DFT results

hcp tin (P6<sub>3</sub>/mmc, no. 194) by WC (remark: doubtful: it includes the strain energy of another functional's geometry) -> energy difference ΔE relative to the diamond-type (A4) structure -7.62 meV atom⁻¹
R8 silicon (R-3, no. 148) by WC (remark: doubtful: it includes the strain energy of another functional's geometry) -> energy difference ΔE relative to the diamond-type (A4) structure 121.9 meV atom⁻¹
4H diamond (carbon) (P6<sub>3</sub>/mmc, no. 194) by PBE+D4 (remark: doubtful: it includes the strain energy of another functional's geometry) -> energy difference ΔE relative to the diamond-type (A4) structure 10.38 meV atom⁻¹
Ge (P43212) by DFT-r2SCAN -> energy difference ΔE relative to the diamond-type (A4) structure 178.7 meV atom⁻¹